DFT results

indium gallium zinc oxide InGaZnO4 (P2/m, No. 10), vacancy-Sn pair (VGa–SnIn), with its cations ordered, in its lowest form at each charge by HSEsol (remark: the supercell may bias an open shell's anisotropy; not checked against measurements) → lowest principal value of the force dipole tensor at defect charge q = -1, Fermi level at the top of the valence band (positive when it dilates the crystal) -0.1 eV, P_2 (principal elastic dipole components ordered P_1 ≤ P_2 ≤ P_3, positive = expansive), q = -1, E_F = E_VBM 3.8 eV, largest elastic dipole eigenvalue at charge -1, Fermi energy at the valence-band maximum (positive if the lattice expands) 6.0 eV
reaction GeH(GeH3)F-GeH3 + HF2⁻ (Ge-Ge cleavage, aqueous, Ge cluster model), 3 further explicit waters, etchant at 1 mol/L, associative path by ωB97M-V/C-PCM//B3LYP-D4 (remark: this method missed its lab check) → complexation free energy at 25 °C (reactant complex minus separated reactants) 29.1 kJ/mol, relative free energy ΔG of the adduct IM1 at 25 °C (separated reactants taken as zero) 21.1 kJ/mol, Gibbs free energy of the second intermediate (bond cleaved, new group on the central atom) relative to the separated reactants at 25 °C 114.2 kJ/mol, G_rel of the 3rd TS (2 H transfers, T = 25 °C, separated reactants as reference) 149.5 kJ/mol, G(product complex) − G(separated reactants) at 25 °C 8.3 kJ/mol